First-principles data

r²SCAN+rVV10 run on triclinic ReTe2 (space group P-1, triclinic) finished: elastic constant (C45) = -0.4 GPa, elastic constant (C46) = -0.1 GPa, elastic constant (C56) = -0.2 GPa
r²SCAN shifted to the HSE06 gap run on monoclinic IrScO4 (space group P21/c, monoclinic) finished: refractive index at long wavelengths = 3.45, electronic permittivity = 11.9, refractive index at 589 nm = 3.38, birefringence at long wavelengths = 0.428, birefringence at 589 nm = 1.123, onset of direct absorption at 1 per μm = 1.34 eV
r2SCAN run on tetragonal Ga4La3Ca (space group P4/mmm, tetragonal) finished: electrons per atom (filled shells, Ga 4p) = 2.1, band centre from the Fermi level (filled shells, Ga 4p) = -1.42 eV
r²SCAN+U run on monoclinic UInCl5 (space group C2/c, monoclinic) finished: nearest neighbours (U–Cl) = 2.57 Å, nearest neighbours (In–Cl) = 3.04 Å
r2SCAN run on tetragonal Al4Ga5Zn (space group I4, tetragonal) finished: quadrupole coupling size (Al) = 4.97 MHz, highest NQR line (Al) = 1.42 MHz
r²SCAN+rVV10 run on triclinic US4I (space group P-1, triclinic) finished: volume = 26.3 Å³ per atom
r²SCAN+rVV10 run on tetragonal CdBaI4 (space group I41/amd, tetragonal) finished: field gradient Vzz (I) = 31.8 ×10²¹ V/m², field gradient's asymmetry (I) = 0.49, quadrupole coupling size (I) = 528 MHz, highest NQR line (I) = 152 MHz
r2SCAN run on hexagonal Fe12Nd2P7 (space group P-6, hexagonal) finished: permittivity at 633 nm (ε1) = 1.5, permittivity at 633 nm (ε2) = 20
r²SCAN+rVV10 run on BaNiSi (space group P4/nmm) finished: resistivity times mean free path along worst axis = 70.0 ×10⁻¹⁶ Ω m²
HSE06 run on monoclinic Pd4Ca4As3 (space group C2/c, monoclinic) finished: computed band gap = 0.00 eV
r2SCAN run on Mg14ZrCu (space group Amm2) finished: reflectance (450 nm) = 78 %, reflectance (550 nm) = 78 %, reflectance (633 nm) = 79 %, reflectance (650 nm) = 79 %
r2SCAN run on Ti6Pd5Sn (space group Immm), 119Sn Mössbauer spectrum finished: isomer shift against CaSnO3 or SnO2 (Sn) = 1.56 mm/s, quadrupole splitting (Sn) = 1.05 mm/s, field gradient Vzz (Sn) = -12.6 ×10²¹ V/m², field gradient's asymmetry (Sn) = 0.01
r2SCAN run on orthorhombic CrHfB4 (space group Pbam, orthorhombic) finished: field gradient Vzz (Hf) = -8.08 ×10²¹ V/m², field gradient's asymmetry (Hf) = 0.08, quadrupole coupling size (Hf) = 658 MHz, highest NQR line (Hf) = 141 MHz, field gradient Vzz (Cr) = 2.35 ×10²¹ V/m², field gradient's asymmetry (Cr) = 0.86
r²SCAN+rVV10 shifted to the HSE06 gap run on orthorhombic IBr (space group Cmcm, orthorhombic) finished: refractive index at 589 nm (along a) = 1.89, refractive index at 589 nm (along b) = 2.89, refractive index at 589 nm (along c) = 3.67
r²SCAN+rVV10 run on orthorhombic Rb5AsSe4Cl2 (space group Amm2, orthorhombic) finished: distance to the next valence band = 0.18 eV
r²SCAN + spin-orbit coupling run on triclinic C24H12F8I2N6O2 (space group P-1, triclinic) finished: valence spin splitting = 0.00 meV, valence spin splitting coefficient α = 0.00 eV Å, conduction spin splitting = 0.00 meV, conduction spin splitting coefficient α = 0.00 eV Å
r2SCAN run on hexagonal Al3TiZr2 (space group P63/mmc, hexagonal) finished: log moment slope with log volume = 3.73, hydrostatic bulk modulus = 115 GPa
r2SCAN run on trigonal Os2ScK3O9 (space group P-3m1, trigonal) finished: volume = 12.3 Å³ per atom
r²SCAN+rVV10 run on tetragonal Na2K3I3Br2 (space group I4/mmm, tetragonal) finished: energy of formation = -1.66 eV per atom
r2SCAN run on rhombohedral Pd8LaSr3 (space group R3m, rhombohedral) finished: volume = 20.2 Å³ per atom
r2SCAN run on trigonal LaAg2Cs3F9 (space group P-3m1, trigonal) finished: electrons per atom (filled shells, Cs 5p) = 5.9, band centre from the Fermi level (filled shells, Cs 5p) = -7.42 eV, electrons per atom (filled shells, Ag 4d) = 9.6, band centre from the Fermi level (filled shells, Ag 4d) = -2.21 eV, electrons per atom (filled shells, La 5d) = 1.0, band centre from the Fermi level (filled shells, La 5d) = -4.68 eV
r²SCAN + spin-orbit coupling run on triclinic C20H16N6O8S2 (space group P-1, triclinic) finished: valence spin splitting = 0.00 meV, valence spin splitting coefficient α = 0.00 eV Å, conduction spin splitting = 0.00 meV, conduction spin splitting coefficient α = 0.00 eV Å
r2SCAN run on tetragonal Mn2NpSi2 (space group I4/mmm, tetragonal) (remark: metallic, and in good metals electrons carry most of the heat) finished: bulk over shear modulus = 1.12, longitudinal sound speed = 4.89 km/s, transverse sound speed = 3.12 km/s, mean sound speed = 3.43 km/s, Debye temperature = 398 K, minimum lattice thermal conductivity = 0.94 W/(m K)
r2SCAN run on tetragonal Cr2BiAgO8 (space group I-4, tetragonal) finished: electrons per atom (filled shells, Ag 4d) = 9.8, band centre from the valence band top (filled shells, Ag 4d) = -0.92 eV, electrons per atom (filled shells, Bi 6s) = 1.8, band centre from the valence band top (filled shells, Bi 6s) = -8.53 eV, electrons per atom (filled shells, Bi 6p) = 1.1, band centre from the valence band top (filled shells, Bi 6p) = -4.72 eV
r2SCAN run on PdPt6Cu (space group Fm-3m) finished: mean Bader charge (Pd) = 0.19 e, mean Bader charge (Pt) = -0.11 e, mean Bader charge (Cu) = 0.50 e
r2SCAN run on monoclinic Au4PdTi (space group P21/m, monoclinic) finished: quadrupole coupling size (Pd) = 147 MHz, highest NQR line (Pd) = 44.0 MHz
HSE06 run on SrCaCdBi2 (space group Cmc21) finished: computed least direct gap = 0.40 eV, computed band gap with spin-orbit coupling = 0.00 eV
HSE06 run on trigonal NpCdTlCl6 (space group P-31c, trigonal) finished: computed least direct gap = 3.36 eV
r²SCAN+rVV10 run on orthorhombic AlInS3 (space group Cmc21, orthorhombic) finished: electron mass (along a) = 0.48 m_e, electron mass (along c) = 0.58 m_e, electron mass (along b) = 0.93 m_e
r²SCAN+rVV10 run on monoclinic ZrCr2Te4 (space group C2/m, monoclinic) finished: elastic constant (C11) = 96.0 GPa, elastic constant (C12) = 37.0 GPa, elastic constant (C13) = 32.7 GPa, elastic constant (C22) = 93.6 GPa, elastic constant (C23) = 34.4 GPa, elastic constant (C33) = 105 GPa
r2SCAN run on Ti3Pd2Cu (space group Cmmm) finished: resistivity times mean free path along worst axis = 10.7 ×10⁻¹⁶ Ω m²
r2SCAN run on Mn3Sn2Ge (space group P6/mmm) finished: field gradient Vzz (Ge) = 25.0 ×10²¹ V/m², field gradient's asymmetry (Ge) = 0.00, quadrupole coupling size (Ge) = 119 MHz, highest NQR line (Ge) = 19.8 MHz